First-principles data

We ran HSE06+D3 on S in C2/c (+1.5% shear strain between [010] and [001]) and found that its me* is 0.53 m₀.